r2SCAN meta-GGA run on Nb3N5 [Cmcm] finished: mass density = 5.64 g/cm3, ΔE vs. competing phases = -12 meV per atom, cohesive energy = 6.48 eV atom⁻¹
r²SCAN+rVV10 run on Cs₂KSiF₇ [P4/mbm, tetragonal] finished: mass density = 3.98 g/cm3, ΔE vs. competing phases = 43 meV per atom, cohesive energy = 4.57 eV atom⁻¹
r2SCAN meta-GGA run on ZrSn₂ [Fddd, orthorhombic] finished: mass density = 7.98 g/cm3, ΔE vs. competing phases = -45 meV per atom, cohesive energy = 4.51 eV atom⁻¹, density of states at the Fermi level = 0.34 per eV per atom
r2SCAN meta-GGA run on Mg31Zn8RuO40 [P4/m] finished: mass density = 4.45 g/cm3, ΔE vs. competing phases = 36 meV per atom, cohesive energy = 4.93 eV atom⁻¹
r2SCAN meta-GGA run on ZnIn2GeN4 [I-42m] finished: mass density = 6.57 g/cm3, ΔE vs. competing phases = 47 meV per atom, cohesive energy = 3.83 eV atom⁻¹
r2SCAN meta-GGA run on calcium metaborate(I) finished: mass density = 2.72 g/cm3, ΔE vs. competing phases = 17 meV per atom, cohesive energy = 6.58 eV atom⁻¹ [experiment: density 2.702 g/cm³ (I)]
B3LYP run on TiBeCd₇Si₇As₁₂P₄ [P1, triclinic] finished: mass density = 4.50 g/cm3, ΔE vs. competing phases = 63 meV per atom
r²SCAN+rVV10 run on KTiIO6 [P312] finished: mass density = 3.83 g/cm3, ΔE vs. competing phases = 17 meV per atom, cohesive energy = 4.41 eV atom⁻¹
r2SCAN meta-GGA run on Ba₃Lu₄O₉ [R32, rhombohedral] finished: mass density = 8.06 g/cm3, ΔE vs. competing phases = 8 meV per atom, cohesive energy = 6.54 eV atom⁻¹
r2SCAN meta-GGA run on TiW2B4 [P42/mmc] finished: mass density = 11.42 g/cm3, ΔE vs. competing phases = 15 meV per atom, cohesive energy = 7.15 eV atom⁻¹, density of states at the Fermi level = 0.28 per eV per atom
r2SCAN meta-GGA run on Sc₄Pd₃Si [Im3̄m, cubic] finished: mass density = 6.11 g/cm3, ΔE vs. competing phases = 53 meV per atom, cohesive energy = 4.99 eV atom⁻¹, density of states at the Fermi level = 0.57 per eV per atom
r2SCAN meta-GGA run on Pt12CuAu5 [P31m] finished: mass density = 19.94 g/cm3, ΔE vs. competing phases = 39 meV per atom, cohesive energy = 4.95 eV atom⁻¹, density of states at the Fermi level = 1.11 per eV per atom